Simulation summary

compound; symmetry; system; functional; remark; result
clean monoclinic HfO₂(001) slab; -; "F atom (bonded to Mo; F-Mo 1.81 Å; one of 2 alike) of intact adsorbed MoF6, adsorption density 0.95 nm⁻²"; r2SCAN ΔSCF on r2SCAN+rVV10 geometries; "not checked against measurements; the surface is metastable, as it has a lower form; partly dissociated, with a bond stretched by over 18%; at best metastable, as a reacted form is lower; a bond of the surface opens; less sure, as electrons probably drifted into a level that the hole pulls down"; "F 1s core-level shift (CLS) from the line of F bound to Mo in gas-phase MoF₆ -1.86 eV; final-state contribution to the F 1s core-level shift relative to F bonded to Mo in gas-phase MoF₆ -1.63 eV"
amorphous In-Ga oxide (In:Ga = 2:1); -; O atom (bonded to 1 In and 2 Ga at 1.82 to 2.20 Å), defect-free, quenched sample 7; DFT (r2SCAN); "such values missed their lab check; a learned potential made the glass"; "¹⁷O quadrupolar coupling constant C_Q 4.82 MHz; quadrupolar asymmetry parameter ηQ 0.70"
TiSi2; Cmcm; C49 structure, axes a < c < b, in shear on (001) along [100], other stresses relaxed; DFT (r2SCAN); -; "energy increase ΔE relative to the unsheared crystal at 1.4% shear strain 1.2 meV/atom; energy increase ΔE relative to the unsheared crystal at 3.5% shear strain 7.6 meV/atom; energy increase ΔE relative to the unsheared crystal at 7% shear strain 29.9 meV/atom; energy increase ΔE relative to the unsheared crystal at 10.5% shear strain 65.4 meV/atom; energy increase ΔE relative to the unsheared crystal at 14% shear strain 111.7 meV/atom"
molybdenum substituted for silicon at the (101) twin boundary in MnP-structured NiSi; -; A = 1.01 nm² per solute; DFT (r2SCAN); "not checked against measurements; the fracture surfaces are metastable; may depend strongly on the coverage"; "ΔW_sep per solute atom (Rice-Wang), solute at the most stable site of either fracture surface, negative for embrittlement 0.13 eV; solute-induced change in work of separation, with the solute at its most stable site on either fracture surface 0.02 J/m²; fracture-surface segregation energy, lowest over the sites of both surfaces, relative to substitutional solute in bulk NiSi (negative = attractive) -1.11 eV"
hydroxylated anatase TiO2(001), with 4.7 terminal OH per nm²; -; "Si atom (in Cl5Si2; bonded to 2 Cl and Si, and to O of the surface) of the adsorbed product of the step O-H* + Si2Cl6 → O-Si(SiCl3)Cl2* + HCl (SiCl3 = trichlorosilyl), coverage 0.78 per nm²"; HSE06 ΔSCF on r2SCAN+rVV10 geometries; "its lab check passed, but had no case like this; the real surface's full reconstruction is left out; the product may have lower forms"; Si 2p3/2 core ionization energy (relative to the vacuum level of the surface with no adsorbate, calibrated using one experimental peak) 107.89 eV
β-Si3N4(0001) with 6.0 NH2 and 6.0 NH per nm²; -; "band of the Si-N stretch of NH2 bonded to Si (mixed with the motion of the slab's own bonds; rock of NH2 bonded to Si; 7 modes per cell) at the reacting site after the step N-MoF5* + NH3 → N-MoF4(NH2)* + HF (earlier: MoF6 binds at N-H and loses F as HF; one surface proton had also moved), 1.5 nm² cell"; DFT (PBEsol); the product may have lower forms; average interatomic distance in the bonds that stretch 1.717 Å
amorphous Ga-Zn-O with Ga:Zn = 1:1; -; "O atom (neighbours Ga at 1.81 Å (which has 4 O), Ga at 1.83 Å (4 O), Zn at 2.04 Å (4 O); 2.28 Å from the defect) at an O vacancy (charge +2; the missing O was bonded to 1 Ga and 3 Zn; nearest metals Zn at 2.0 Å, Zn at 2.3 Å, Zn at 2.5 Å, Ga at 3.2 Å and Ga at 3.2 Å)"; LAK with a full core hole on r2SCAN geometries; "such values missed their lab check; a learned potential made the glass; includes a lasting rearrangement of the glass"; "O K-edge absorption onset shift relative to the same atom without the defect 0.38 eV; shift in the center of gravity of the O K-edge absorption relative to the same atom without the defect 0.59 eV"
atomic Al adsorbed on Al-terminated NiAl(100); -; -; r2SCAN+rVV10//rev-vdW-DF2; the same calculation in rev-vdW-DF2 missed its lab check; formation energy against Al(s) -0.50 eV
C replacing N near the interface of Si₃N₄ on the polar GaN surfaces; -; at a depth of 1.4 Å in GaN, measured from interface 1 between its Ga face (0001) and Si₃N₄; DFT (r2SCAN); "one site in one model; shallow levels aren't counted"; "stable charge state at the VBM of GaN 0.00 e; thermodynamically stable charge state at EF = E_CBM in GaN -1 e"
Si(100)(2×1) with two F atoms per dimer (one on each Si); -; "etch step F2(g) → 2 F (together on the site's own Sn), with the surface's Si-Sn parted, and Si-F formed, and Sn-F parted (the first reaction of F2 near the Sn-Si dimer bond of (*Si)2(*SiF)SnF; Sn in place of the reacting Si atom), 1.18 nm² slab model"; HSE06-D3(BJ)//r2SCAN+rVV10; not checked against measurements; "reactant adsorption energy (negative if bound) 0.00 eV; ΔE_rxn from isolated reactants to product -6.09 eV"
orthorhombic Hf0.5Zr0.5O2(100) on amorphous SiO2; -; "Zr atom (bonded to 6 O at 2.05 to 2.22 Å and 1 Cl at 2.40 Å; bonded to the added Cl; 1.7 Å into the orthorhombic Hf0.5Zr0.5O2 from the interface) at an O vacancy with added Cl (charge +1; 0.6 Å into the orthorhombic Hf0.5Zr0.5O2 from the interface) in a stack"; hybrid DFT (HSE06); "one small model of the interface; the alloy is an ordered stand-in"; ground-state Zr partial charge from intrinsic atomic orbitals 1.48 e
gas-phase reaction Ru(C2H5)Cp(CO)2 + Si(NH2)4 → Ru(C2H5)(NH2)(CO)2 + Si(NH2)3(cyclo[CHCHCHCHCH]); -; "second reactant: a molecular model of an amino group; surface modeled: silicon nitride"; ωB97M-V//ωB97X-D3(BJ); "not checked against measurements; another of the model's groups binds in the highest saddle, which may lie too low"; H(TS) − ΣH(isolated starting reactants) at 298 K for step 1 of 2 on the singlet path 112.0 kJ/mol
self-trapped holes (a peroxide at charge +2) in amorphous In-Ga-Zn oxide (In:Ga:Zn = 2:3:1); -; on atoms within a few Å of an O site at the VBM, initially bonded to Ga (1.86 Å), Zn (1.88 Å) and In (2.06 Å); HISS; "a learned potential made the glass; not checked against measurements, and a related check on crystals missed; a single hole may be bound too weakly; one site in one model; a lower form of another sort isn't counted"; effective correlation energy U_eff -0.91 eV
gas-phase dissociative ionization e⁻ + YH(tBu)2 → Y(tBu)2⁺ (rearranged) + H + 2 e⁻; -; -; PBE0-D3(BJ)//ωB97X-D3(BJ); not checked against measurements; thermodynamic threshold energy at 0 K 7.76 eV
a-In–Ga–Zn–O with cation ratio In:Ga:Zn = 3:2:1; -; "O atom (neighbours In at 2.07 Å (which has 6 O), In at 2.16 Å (6 O), In at 2.18 Å (6 O); 2.43 Å from the defect) at an O vacancy holding one H (charge -1; as H on metal; the missing O was bonded to 2 In and 1 Ga; nearest metals Ga at 1.7 Å, In at 1.8 Å, In at 2.2 Å, Ga at 3.1 Å and Ga at 3.4 Å)"; LAK ΔSCF on r2SCAN geometries; "not checked against measurements; a learned potential made the glass; it may ionize in a larger cell; metals trap two of the electrons, and in HSE06 such forms are almost never as stable as charge +1; without the cell's charged background, about 0.2 eV higher per unit of positive charge"; O 1s chemical shift in binding energy, referenced to the average of all O sites in the defect-free film -0.92 eV
amorphous In-Ga-O with In:Ga = 1:2; -; "O atom (bonded to 1 In and 3 Ga; 3.75 Å from the defect) at an O vacancy (charge +2; the missing O was bonded to 1 In and 2 Ga; nearest metals Ga at 2.1 Å, In at 2.1 Å, Ga at 2.2 Å, Ga at 2.6 Å and Ga at 3.4 Å)"; HSE06 on r2SCAN geometries; "such values missed their lab check; a learned potential made the glass"; ¹⁷O quadrupolar coupling constant C_Q -2.59 MHz
cubic Y₂O₃; -; silicon substituting for yttrium (Si(Y)), charge 0, spin 1/2, on the Y site with 6 O at a mean 2.28 Å, about C1 symmetry, nucleus: O with 4 Y at 2.23 to 2.30 Å, 4.26 Å from the atom with the most spin, mean of 2 alike; r2SCAN on HSE06 geometries; this charge is never the stable one; "eQV_zz/h at the ¹⁷O nucleus -1.07 MHz; spin density integrated over the atom's Voronoi cell 0.063 electrons"
diamond (C); -; aluminum–boron defect pair (Al(C)–B(C)), charge +1, spin 1/2, about Cs symmetry, nucleus: C with 4 C at 1.50 to 1.56 Å, 1.5 Å from the atom with the most spin, mean of 2 alike; hybrid DFT (HSE06); probably depends on the cell's size; "smallest-magnitude principal value of the ¹³C hyperfine tensor -0.11 MHz; ¹³C hyperfine principal value A2 (intermediate in magnitude) -10.4 MHz; principal ¹³C hyperfine coupling constant of largest magnitude -11.2 MHz; core-polarization contribution to the ¹³C isotropic hyperfine coupling constant -2.71 MHz"
Si2N2O; Cmc21; B on Si's site next to F on O's site, charge -1, spin 1/2, about C1 symmetry, nucleus: Si with 1 F at 1.69 Å and 3 N at 1.79 to 1.91 Å, with the most spin; hybrid DFT (HSE06); "this charge is never the stable one; the isotropic part lacks core polarization"; "A_iso(²⁹Si) -1017 MHz; A_dip(²⁹Si) (A∥ = A_iso + 2A_dip) -44.6 MHz"
zincite (ZnO); -; copper–sulfur defect pair (Cu(Zn)–S(O)), charge state +2, C1 symmetry; PBEsol at r2SCAN's lattice; -; d(S–O) at the defect 1.658 Å
InGaZnO4; P2/m; Ga on Zn's site next to Li on Zn's site, Ga and Zn ordered in rows, charge +1, spin 1/2, about C1 symmetry, nucleus: In with 6 O at 2.15 to 2.26 Å, 3.11 Å from the atom with the most spin; hybrid DFT (HSE06); the isotropic part lacks core polarization; "principal ¹¹⁵In hyperfine coupling constant of smallest magnitude -15.1 MHz; principal ¹¹⁵In hyperfine coupling constant of intermediate magnitude -15.5 MHz; ¹¹⁵In HFC tensor principal value of greatest magnitude -16.9 MHz"
amorphous In-Ga oxide (In:Ga = 1:1); -; "In atom (neighbours O at 2.07, 2.07, 2.13, 2.17 and 2.18 Å; nearest metal Ga at 3.14 Å; 2.66 Å from the defect) at interstitial H (charge +1; as a hydroxyl; nearest metals In at 2.7 Å, In at 2.7 Å, In at 2.8 Å, Ga at 3.0 Å and Ga at 3.4 Å)"; HSE06 ΔSCF on r2SCAN geometries; "not checked against measurements; a learned potential made the glass; without the cell's charged background, about 0.2 eV higher per unit of positive charge"; In 3d chemical shift in binding energy, referenced to the average of all In sites in the defect-free film 0.35 eV
Ti–N bond cleavage in TiF₃-NHTi(OH)₃ (a cluster model of an oxidized titanium nitride surface) by HCl in aqueous solution; -; explicit solvation by 3 extra waters, 1 molar etchant in preassociated form, bond from metal to entering group formed first; PBE0-D3(BJ)/SMD//B3LYP-D4; "this method missed its lab check; includes the metal's uptake of water; the metal may hold too few waters; forms with a further bridge, which can be much lower, were left out"; "relative Gibbs energy of the pre-reactive complex (25 °C, separated reactants as zero) -73.4 kJ/mol; ΔG‡(TS1) vs. separated reactants (Ti–Cl formation, 25 °C) -41.9 kJ/mol; relative Gibbs energy ΔG of the intermediate (bond uncleaved, incoming non-water group bound to the metal, 25 °C, separated reactants as zero) -76.5 kJ/mol; Gibbs free energy of TS2 (Ti–N bond cleavage) relative to the separated reactants at 25 °C -34.9 kJ/mol; ΔG(separated reactants → product complex) at 25 °C -132.6 kJ/mol"
cubic NbN; Fm3̄m, no. 225; [221] tensile deformation with full transverse and shear relaxation; DFT (PBEsol); "not checked against measurements; in r2SCAN the structure is unstable, or nearly so, even before it's strained; the functionals may not fail in the same way; earlier instabilities weren't tested"; ε_eng at peak tensile stress 32.5 %